r2SCAN predicts that Pt$_6$RhIr (P$\bar{6}$m2) ((0001) biaxial strain, ε$_∥$ = -3.6%, ε$_⊥$ = 0) has a density of states within about 0.2 eV of the Fermi level of 1.411 states/eV per atom, an energy relative to the unstrained cell of 94.73 meV/atom and a mean in-plane stress, positive in tension of -31.76 GPa.
PBE predicts that Zr$_2$CSi (Pmmn) has a density of states within about 0.2 eV of the Fermi level of 0.275 states/eV per atom.
PBEsol predicts that Ta$_2$HfN$_3$ (P$\bar{3}$m1) has a density of states within about 0.2 eV of the Fermi level of 0.360 states/eV per atom.
SCAN gives LuWAs3 (R-3c) (at 2 GPa) a density of states within about 0.2 eV of the Fermi level of 0.595 states/eV per atom.
LDA gives Ge$_2$BiGaTe$_5$ (P3m1) (under uniaxial strain of +3% in the [1$\bar{1}$00] direction) (remark: doubtful: the cells may differ in a second way, such as a distortion that only some of them made, so their differences needn't come from the stated change) a density of states within about 0.2 eV of the Fermi level of 0.329 states/eV per atom.
PBE predicts that Ga$_3$NAs$_2$ (Imm2) has a density of states within about 0.2 eV of the Fermi level of 0.033 states/eV per atom.
PBEsol gives MnW (Pm$\bar{3}$m) (remark: not the ground state) a density of states within about 0.2 eV of the Fermi level of 1.504 states/eV per atom, a mean Fermi velocity of 2.886 10⁵ m/s, a spin polarisation near the Fermi level of 53.95 %, a largest spin moment on one atom of 0.625 μB and an energy relative to the Cmmm structure of -14.98 meV/atom.
WC gives Ru$_2$VTa (P4/mmm) (-0.75% (001) biaxial strain) a density of states within about 0.2 eV of the Fermi level of 0.908 states/eV per atom and a mean Fermi velocity of 3.683 10⁵ m/s.